WC run on YSc2S3 (P-3m1), neutral H interstitial, 24-atom cell finished: D(E) averaged from about 0.4 eV below to about 0.4 eV above EF = 0.478 states/eV per atom
HSEsol run on In5IrZr (P4/mmm), neutral Zr monovacancy (VZr), 28-atom cell finished: D(E) averaged from about 0.4 eV below to about 0.4 eV above EF = 0.286 states/eV per atom
r²SCAN+rVV10 run on ordered Ta0.25Nb0.75Mo (Pmmm), neutral Mo monovacancy (VMo) (next to 6 Nb and 2 Ta), 32-atom cell finished: D(E) averaged from about 0.4 eV below to about 0.4 eV above EF = 0.761 states/eV per atom
DFT-HSE06 run on Ga12Lu4Ni (Im-3m), Hf on the Lu site (HfLu), 1 in 8 finished: D(E) averaged from about 0.4 eV below to about 0.4 eV above EF = 0.238 states/eV per atom
DFT-HSE06 run on Al (I4/mmm), substitutional Au impurity (AuAl), 1 in 36 finished: D(E) averaged from about 0.4 eV below to about 0.4 eV above EF = 0.332 states/eV per atom
r²SCAN+SOC run on AlCu2Ti (Fm-3m), Ga on the Ti site (GaTi), 1 in 8 finished: D(E) averaged from about 0.4 eV below to about 0.4 eV above EF = 0.387 states/eV per atom
r²SCAN+D3(BJ) run on NbW3S3Se5 (Cm), neutral Se vacancy (site 5 of 5), 24-atom cell finished: D(E) averaged from about 0.4 eV below to about 0.4 eV above EF = 0.172 states/eV per atom
DFT-r2SCAN run on LaPt2ZnSi (P4/nmm), neutral La vacancy, 30-atom cell finished: D(E) averaged from about 0.4 eV below to about 0.4 eV above EF = 0.579 states/eV per atom
DFT-r2SCAN run on MoNi5 (F-43m), Re substituting for Mo, 1 in 4 finished: D(E) averaged from about 0.4 eV below to about 0.4 eV above EF = 1.027 states/eV per atom
r²SCAN+rVV10 run on Co3Cr2Ni3 (Pmmm), Fe on the Ni site (FeNi) (next to 6 Co, 4 Cr and 2 Ni), 1 in 12 finished: D(E) averaged from about 0.4 eV below to about 0.4 eV above EF = 1.178 states/eV per atom, electron spin polarization in an energy window around EF = 23.98 %, total magnetization of the cell = 35.65 Bohr magnetons, maximum site-projected spin moment = 2.805 Bohr magnetons
DFT (LDA) run on BiIn2Mg (P4/mmm), Ge on the In site (GeIn), 1 in 16 (remark: doubtful) finished: D(E) averaged from about 0.4 eV below to about 0.4 eV above EF = 0.426 states/eV per atom
DFT-PBEsol run on NbTa2W3 (C2/m), Hf on the Ta site (HfTa) (site 2 of 3), 1 in 12 finished: D(E) averaged from about 0.4 eV below to about 0.4 eV above EF = 0.751 states/eV per atom
DFT-PBEsol run on CoCuNiSi (F-43m), neutral Si-on-Ni antisite defect (SiNi), 32-atom cell finished: D(E) averaged from about 0.4 eV below to about 0.4 eV above EF = 0.641 states/eV per atom, electron spin polarization in an energy window around EF = -3.80 %, total magnetization of the cell = 1.847 Bohr magnetons, maximum site-projected spin moment = 0.274 Bohr magnetons
mBEEF run on S4Se4VW3 (P3m1), neutral W monovacancy (v_W) (next to 6 Se), 36-atom cell finished: D(E) averaged from about 0.4 eV below to about 0.4 eV above EF = 0.292 states/eV per atom, electron spin polarization in an energy window around EF = -7.20 %, total magnetization of the cell = 3.807 Bohr magnetons, maximum site-projected spin moment = 1.187 Bohr magnetons
LAK run on Cr3Si-type AlMo3 finished: D(E) averaged from about 0.4 eV below to about 0.4 eV above EF = 0.437 states/eV per atom
DFT-PBEsol run on GaNiRh2Sc4 (R-3m), Hf on the Sc site (HfSc) (next to 1 Ga, 3 Ni, 4 Rh and 6 Sc), 1 in 16 finished: D(E) averaged from about 0.4 eV below to about 0.4 eV above EF = 0.613 states/eV per atom
MS-PBEl run on Zr2Cu2GeSiP2 (P-4m2) finished: D(E) averaged from about 0.4 eV below to about 0.4 eV above EF = 0.156 states/eV per atom
HSE12 run on Ta2Sn3Se10 (P-1) finished: D(E) averaged from about 0.4 eV below to about 0.4 eV above EF = 0.151 states/eV per atom
r²SCAN-L run on ordered Hf0.5Zr0.5Fe2 (F-43m), neutral Hf monovacancy (VHf), 24-atom cell finished: D(E) averaged from about 0.4 eV below to about 0.4 eV above EF = 0.775 states/eV per atom, electron spin polarization in an energy window around EF = -14.88 %, total magnetization of the cell = 26.17 Bohr magnetons, maximum site-projected spin moment = 2.226 Bohr magnetons
SCAN+rVV10 run on Ag4AlZn2 (Cmmm), neutral Ag monovacancy (VAg) (10-fold site), 28-atom cell (remark: doubtful) finished: D(E) averaged from about 0.4 eV below to about 0.4 eV above EF = 0.286 states/eV per atom
r²SCAN+SOC run on Hf5N5Sc (P-1), S on the N site (SN) (site 1 of 3), 1 in 15 finished: D(E) averaged from about 0.4 eV below to about 0.4 eV above EF = 0.319 states/eV per atom
TASK run on GaPd6Zr (P4/mmm) finished: D(E) averaged from about 0.4 eV below to about 0.4 eV above EF = 0.340 states/eV per atom
DFT-PBEsol run on Au8CaNi4 (C2/m), Cu on the Au site (CuAu) (14-fold site), 1 in 16 finished: D(E) averaged from about 0.4 eV below to about 0.4 eV above EF = 0.750 states/eV per atom
DFT-r2SCAN run on Sn3Ge2 (Cm) finished: D(E) averaged from about 0.4 eV below to about 0.4 eV above EF = 0.413 states/eV per atom